Calculated properties

* WMoSi4 [Cmmm, No. 65], (100) facet, 9.0 Å film: SCAN (remark: doubtful: it includes the strain energy of another functional's geometry) surface energy 2.46 J/m2
* MoTaN2 [P-3m1, No. 164], neutral Mo vacancy (V_Mo), 36-atom cell, from the pure elements: GGA-PBE defect formation energy 0.90 eV
* Na2RbBO3 [Pmmn, No. 59], Ge substitutional on B (Ge_B), 1 in 4: GGA-PBEsol net spin moment of the cell 1 μB, largest spin moment on one atom 0.122 μB
* Al2NiNb [I-4m2, No. 119], Hg substitutional on Al (Hg_Al) (site 1 of 2), 1 in 18: r²SCAN (remark: doubtful: it includes the strain energy of another functional's geometry) substitution energy 1.80 eV
* VTiSi2 [Immm, No. 71], (100) facet, 6.8 Å film: r²SCAN work function 4.03 eV
* BiSbSeTe2 [C2/m], sheet, 2 layers: PBE0@PBE theoretical smallest direct gap 1.230 eV
* hcp Zn: GGA-PBEsol density of states within about 0.4 eV of the Fermi level 0.213 states/eV per atom
* SnZnS3 [R3c, No. 161]: PBE+D3(BJ) volume 20.0 Å³/atom
* Co, (111) surface slab, about 8 Å thick, with Ru for the outermost Co: LDA net moment 0.55 μB/atom
* epsilon-FeSi-type NiSi, (001) facet, 8.9 Å film: r2SCAN+rVV10 density of states within about 0.2 eV of the Fermi level 0.284 states/eV per atom
* Pt3Zn3Al2 [Pm], Si substituting for Al (12-fold site), 1 in 8: r²SCAN lattice constant a 5.325 Å, lattice constant b 4.070 Å, lattice constant c 5.349 Å, mean distance from the doped site to its 12 nearest neighbours 2.731 Å, change in volume per atom -0.002 %
* Ba2ZrTiO6 [Fm-3m], Hf substituting for Zr, 1 in 4: r²SCAN (remark: doubtful) substitution energy -0.46 eV